Simulation summary

polar o-phase (Pca21) ZrO2 (001) film with 6 layers of metal ions and vacuum on both sides, c-axis polarization, (1×2) surface cell, passivated with 2 OH⁻ at the positive polar face and 2 H⁺ at the negative polar face, 1 La on Zr sites plus 1 H interstitials in a 53 Å² cell, dopants in the top cation layer at the positive polar face | r2SCAN on r2SCAN+rVV10 geometries (remark: the same calculation in r2SCAN+rVV10 missed its lab check; includes a rearrangement of a face with the dopants in the middle) | La segregation energy with respect to the middle of the slab (negative values favour segregation) -1.617 eV per La